First-principles data

Ru (ruthenium metal) in Fm$\bar{3}$m, cubic, shear plane (111), shear direction [11$\bar{2}$], isotropic tension held at 2 GPa, remaining stresses relaxed, with the hydrostatically expanded crystal as the stress and strain reference by r²SCAN (remark: past the first instability in r2SCAN) => stiffness of the softest long-wavelength acoustic wave (at 10.5% shear strain) 127.7 GPa, stiffness of the softest long-wavelength acoustic wave (at 14% shear strain) 98.5 GPa, stiffness of the softest long-wavelength acoustic wave (at 21% shear strain) 6.2 GPa